[LAK on r²SCAN geometries] amorphous In-Ga-O with In:Ga = 1:1, O atom (of a hydroxyl; neighbours Ga at 2.01 Å (which has 5 O), In at 2.13 Å (5 O), In at 2.44 Å (6 O); H at 0.982 Å; 0.98 Å from the defect) at interstitial H (charge -1; as a hydroxyl; nearest metals Ga at 2.3 Å, Ga at 2.5 Å, In at 2.6 Å, Ga at 2.6 Å and In at 2.9 Å) (remark: such values missed their lab check; a learned potential made the glass; metals trap two of the electrons, and in HSE06 such forms are almost never as stable as charge +1; includes a lasting rearrangement of the glass): ¹⁷O quadrupole coupling constant (C_Q) = -6.07 MHz, η_Q = 0.48
[r²SCAN] glassy Ga2O3, O atom (bonded to 3 Ga; 3.15 Å from the defect) at interstitial H (charge +1; as a hydroxyl; nearest metals Ga at 2.5 Å, Ga at 2.5 Å, Ga at 2.7 Å, Ga at 2.9 Å and Ga at 3.1 Å) (remark: such values missed their lab check; a learned potential made the glass): ¹⁷O quadrupole coupling constant (C_Q) = 5.49 MHz, η_Q = 0.41
[HSE06 on r²SCAN geometries] amorphous In-Ga-O with In:Ga = 2:1, O atom (bonded to 2 In and 2 Ga; 2.86 Å from the defect) at an O vacancy (charge 0; the missing O was bonded to 2 In and 1 Ga; nearest metals Ga at 1.6 Å, In at 2.0 Å, In at 2.6 Å, In at 3.1 Å and In at 3.4 Å) (remark: such values missed their lab check; a learned potential made the glass): ¹⁷O quadrupole coupling constant (C_Q) = -3.46 MHz
[HSE06 on r²SCAN geometries] amorphous In-Ga-Zn oxide (In:Ga:Zn = 1:4:1), O atom (bonded to 1 In, 1 Ga and 1 Zn at 1.81 to 2.08 Å), defect-free, quenched sample 4 (remark: such values missed their lab check; a learned potential made the glass): ¹⁷O quadrupole coupling constant (C_Q) = 5.35 MHz
[LAK on r²SCAN geometries] amorphous In-Ga-Zn oxide (In:Ga:Zn = 1:2:1), O atom (bonded to 4 In; 3.53 Å from the defect) at interstitial H (charge -1; as a hydroxyl; nearest metals Zn at 2.3 Å, Ga at 2.6 Å, In at 2.7 Å, In at 2.7 Å and In at 2.8 Å) (remark: such values missed their lab check; a learned potential made the glass; metals trap two of the electrons, and in HSE06 such forms are almost never as stable as charge +1; includes a lasting rearrangement of the glass): ¹⁷O quadrupole coupling constant (C_Q) = -1.73 MHz
[r²SCAN] amorphous phase of In-Ga-Zn-O with 1:3:6 cation stoichiometry, O atom (bonded to 1 Ga and 3 Zn; 2.88 Å from the defect) at an O vacancy (charge +2; the missing O was bonded to 1 Ga and 3 Zn; nearest metals Zn at 2.3 Å, Zn at 2.5 Å, Zn at 2.6 Å, Ga at 2.8 Å and Zn at 3.2 Å) (remark: such values missed their lab check; a learned potential made the glass; includes a lasting rearrangement of the glass): ¹⁷O quadrupole coupling constant (C_Q) = -1.14 MHz, η_Q = 0.40
[HSE06 on r²SCAN geometries] amorphous Ga-Zn-O with Ga:Zn = 5:1, O atom (bonded to 2 Ga; to 2 Ga and 1 Zn without the defect; 1.68 Å from the defect) at interstitial H (charge -1; as a hydroxyl; nearest metals Zn at 2.2 Å, Ga at 2.6 Å, Ga at 2.7 Å, Ga at 2.8 Å and Ga at 2.9 Å) (remark: such values missed their lab check; a learned potential made the glass; metals trap two of the electrons; includes a lasting rearrangement of the glass): ¹⁷O quadrupole coupling constant (C_Q) = -4.57 MHz
[r²SCAN] amorphous In-Ga-Zn oxide (In:Ga:Zn = 2:1:2), O atom (bonded to 3 In and 1 Zn at 2.03 to 2.41 Å), defect-free, quenched sample 6 (remark: such values missed their lab check; a learned potential made the glass): ¹⁷O quadrupole coupling constant (C_Q) = 2.18 MHz, η_Q = 0.41